First-principles data

Compound	System	Method	Fermi contact hyperfine coupling a<sub>iso</sub> of ¹⁷O [MHz]	¹⁷O dipolar hyperfine coupling T (A∥ = a<sub>iso</sub> + 2T) [MHz]	Oxygen-17 quadrupole coupling constant (QCC) [MHz]	Voronoi atomic spin population ρ [electrons]
m-HfO<sub>2</sub>	Rh on the Hf site, charge -2, spin 1/2, about C1 symmetry, nucleus: O with 2 Hf at 1.98 Å and 1 Rh at 2.20 Å, 2.2 Å from the atom with the most spin	DD-PBE0 on HSE06 geometries	-61.4	-16.2	-1.31	0.096